compound, space group, system, theory, WF [eV]
Sc2Ge, Pnma, (013) surface, r2SCAN+rVV10, 3.62
Cu8Ge3, C2/m, (111)-oriented surface, r2SCAN, 4.62
Mn2CoAl, F-43m, (110)-oriented surface, r2SCAN, 4.77
Nb2Fe3Al, P63/mmc, (0001) surface, r2SCAN, 4.13